Computed values

Within rVV10, GaInSe<sub>2</sub> (P6<sub>3</sub>mc, hexagonal) is found to have a minimum optical phonon frequency ω<sub>min</sub> at the Γ point (imaginary modes negative) of 17.11 1/cm.
Zn<sub>2</sub>SeTe (R3m, rhombohedral) (ε<sub>biax</sub> = +1.5% in the (0001) plane, all other strains zero) was studied in Stillinger-Weber (force field), where its minimum optical phonon frequency ω<sub>min</sub> at the Γ point (imaginary modes negative) equals 75.75 1/cm.
Within GFN1-xTB (tight binding), Pb3CdSeTe3 (Amm2) is found to have a minimum optical phonon frequency ω<sub>min</sub> at the Γ point (imaginary modes negative) of 26.32 1/cm.
Within GGA-PBEsol, AlHf (P4/mmm, tetragonal) (cell parameters taken from TiAl) is found to have a minimum optical phonon frequency ω<sub>min</sub> at the Γ point (imaginary modes negative) of 273.6 1/cm.
Na<sub>2</sub>GeO<sub>2</sub> (C2/c, monoclinic) was studied in MACE-MPA-0 (machine-learned potential), where its minimum optical phonon frequency ω<sub>min</sub> at the Γ point (imaginary modes negative) equals -109.6 1/cm.
bromellite (beryllium oxide) (ε<sub>biax</sub> = +1% in the (0001) plane) was studied in GGA-PBEsol, where its minimum optical phonon frequency ω<sub>min</sub> at the Γ point (imaginary modes negative) equals 326.0 1/cm and its ⟨ε<sub>∞</sub>⟩ equals 3.127. Experiment gives unstrained BeO (P63mc) an electronic permittivity of 2.95 (square of refractive index).
SbGa2As3 (P3m1) was studied in GGA-PBEsol, where its minimum optical phonon frequency ω<sub>min</sub> at the Γ point (imaginary modes negative) equals 12.58 1/cm.
Within GGA-PBEsol, NiHfSi (F-43m, cubic) (ε<sub>biax</sub> = +3% in the (001) plane) is found to have a minimum optical phonon frequency ω<sub>min</sub> at the Γ point (imaginary modes negative) of 224.8 1/cm.
In<sub>2</sub>AsSb (P3m1, trigonal) (at 3 GPa) was studied in optB88-vdW, where its minimum optical phonon frequency ω<sub>min</sub> at the Γ point (imaginary modes negative) equals 21.05 1/cm.
Within SevenNet-0 (machine-learned potential), Al<sub>4</sub>ZnMgO<sub>8</sub> (F-43m, cubic) is found to have a minimum optical phonon frequency ω<sub>min</sub> at the Γ point (imaginary modes negative) of 189.1 1/cm.
Ga3AlAs2Sb2 (Cm) was studied in GGA-PBEsol, where its minimum optical phonon frequency ω<sub>min</sub> at the Γ point (imaginary modes negative) equals 47.01 1/cm.
Mg<sub>2</sub>SSe (P4/mmm, tetragonal) was studied in GGA-PBEsol, where its minimum optical phonon frequency ω<sub>min</sub> at the Γ point (imaginary modes negative) equals 92.07 1/cm.
Within r²SCAN, antiperovskite GaCr<sub>3</sub>N (ε<sub>biax</sub> = -3.6% in the (001) plane, all other strains zero) is found to have a minimum optical phonon frequency ω<sub>min</sub> at the Γ point (imaginary modes negative) of -26.90 1/cm.
Within Stillinger-Weber (force field), Hg<sub>5</sub>Se<sub>2</sub>Te<sub>3</sub> (Cm, monoclinic) is found to have a minimum optical phonon frequency ω<sub>min</sub> at the Γ point (imaginary modes negative) of 41.64 1/cm.
Within r²SCAN, AlInSc<sub>2</sub>O<sub>6</sub> (R3, rhombohedral) (at 2 GPa) is found to have a minimum optical phonon frequency ω<sub>min</sub> at the Γ point (imaginary modes negative) of 173.9 1/cm, a ⟨ε<sub>∞</sub>⟩ of 4.085, a mean long-wavelength refractive index of 2.021 and a birefringence (n<sub>e</sub> − n<sub>o</sub>) of -0.055.
Within MACE-MPA-0 (machine-learned potential), MnCr<sub>2</sub>AuO<sub>4</sub> (C2/m, monoclinic) is found to have a minimum optical phonon frequency ω<sub>min</sub> at the Γ point (imaginary modes negative) of 48.54 1/cm.
Within GGA-PBE, rock-salt NbC (Fm-3m) (+2.25% biaxial strain in the (001) plane, other dimensions held) is found to have a minimum optical phonon frequency ω<sub>min</sub> at the Γ point (imaginary modes negative) of 450.4 1/cm.
Within revPBE, an atomically thin sheet of InSbSeTe<sub>2</sub> is found to have a minimum optical phonon frequency ω<sub>min</sub> at the Γ point (imaginary modes negative) of 20.77 1/cm.
1T-hafnium diselenide (ε<sub>biax</sub> = +3% in the (0001) plane, all other strains zero) was studied in PBE+D3(BJ), where its minimum optical phonon frequency ω<sub>min</sub> at the Γ point (imaginary modes negative) equals 93.58 1/cm.
Within MACE-MPA-0 (machine-learned potential), In2GaAlO6 (R3) is found to have a minimum optical phonon frequency ω<sub>min</sub> at the Γ point (imaginary modes negative) of 134.5 1/cm.
Within SevenNet-0+D3(BJ) (machine-learned potential), W<sub>2</sub>S<sub>3</sub>Se (P-3m1, trigonal) (ε<sub>biax</sub> = +2.4% in the (0001) plane) is found to have a minimum optical phonon frequency ω<sub>min</sub> at the Γ point (imaginary modes negative) of 13.63 1/cm.
AlZr<sub>4</sub>C<sub>3</sub> (P6<sub>3</sub>/mmc, hexagonal) was studied in MACE-MPA-0 (machine-learned potential), where its minimum optical phonon frequency ω<sub>min</sub> at the Γ point (imaginary modes negative) equals 48.88 1/cm.
wurtzite AlN (P63mc) was studied in GGA-PBEsol, where its minimum optical phonon frequency ω<sub>min</sub> at the Γ point (imaginary modes negative) equals 233.4 1/cm.
Within LAK, lutetium scandate (P3m1, trigonal) is found to have a minimum optical phonon frequency ω<sub>min</sub> at the Γ point (imaginary modes negative) of 161.6 1/cm.
Within GGA-PBE, CuPt-ordered GaInP<sub>2</sub> is found to have a minimum optical phonon frequency ω<sub>min</sub> at the Γ point (imaginary modes negative) of 65.17 1/cm.
Within GGA-PBEsol, tetragonal lead titanate (P4mm, tetragonal) (ε<sub>biax</sub> = -1% in the (001) plane) is found to have a minimum optical phonon frequency ω<sub>min</sub> at the Γ point (imaginary modes negative) of 97.64 1/cm, a ⟨ε<sub>∞</sub>⟩ of 6.930, a mean long-wavelength refractive index of 2.632 and a birefringence (n<sub>e</sub> − n<sub>o</sub>) of -0.107. Experiment gives unstrained PbTiO3 (P4mm) an electronic permittivity of 7 (300 K). Experiment gives unstrained PbTiO3 (tetragonal, P4mm) a refractive index of 2.75 (at 589 nm).
Within GGA-PBEsol, nickel disilicide (Fm-3m, cubic) (+1.2% uniaxial deformation along [001]) is found to have a minimum optical phonon frequency ω<sub>min</sub> at the Γ point (imaginary modes negative) of 308.4 1/cm.
CuFePt3Ni3 (P-4m2) was studied in PET-OMat-S (machine-learned potential), where its minimum optical phonon frequency ω<sub>min</sub> at the Γ point (imaginary modes negative) equals 87.09 1/cm.
Cd<sub>2</sub>SeS (Pmn2<sub>1</sub>, orthorhombic) (ε<sub>biax</sub> = +1% in the (001) plane) was studied in GGA-PBE, where its minimum optical phonon frequency ω<sub>min</sub> at the Γ point (imaginary modes negative) equals 38.31 1/cm.
Within GGA-PBEsol, Ta<sub>2</sub>Nb (P-3m1, trigonal) is found to have a minimum optical phonon frequency ω<sub>min</sub> at the Γ point (imaginary modes negative) of 96.51 1/cm.
Cu2NF (P-4m2) was studied in PET-MAD-S 1.6 (machine-learned potential), where its minimum optical phonon frequency ω<sub>min</sub> at the Γ point (imaginary modes negative) equals 45.29 1/cm.
VZrN<sub>2</sub> (P-6m2, hexagonal) was studied in GGA-PBE, where its minimum optical phonon frequency ω<sub>min</sub> at the Γ point (imaginary modes negative) equals 166.3 1/cm.